Computed values

crystal & symmetry & functional & mean distance from Ti to its 15 nearest neighbours [Å] & mean distance from Hf to its 15 nearest neighbours [Å] \\
\hline
Co3Ti2HfGe2Si & #6 & PBEsol & 2.858 & 2.879 \\